{"formula": "MgGe₂HgTe₄", "sg": "P2/m", "xc": "PET-OMat-S (machine-learned potential)", "remark": "without LO-TO splitting", "highest optical phonon frequency at Γ [cm-1]": 190}